DFT results

With PBEsol on HSE06 geometries, we obtain for the complex formed by substitutional vanadium on the Si site and substitutional Mg on the Si site in 4H-silicon carbide (4H polytype, charge +1, spin 1, on the hexagonal site of Si and the quasi-cubic site of Si, about Cs symmetry, nucleus: V with 4 C at 1.82 to 1.97 Å, part of the defect, 3.82 Å from the atom with the most spin) (remark: not checked against measurements) a ⁵¹V quadrupolar coupling constant of 2.03 MHz.